Computed values

Within PBEsol, orthorhombic Y-Pt-Al compound Y4PtAl3 (space group Pmm2) is found to have a formation energy of -0.62 eV/atom.

Co2NiCu3Sn2 (space group Pm) was studied in SOGGA11 (remark: doubtful: it includes the strain energy of another functional's geometry), where its formation energy equals 0.02 eV/atom.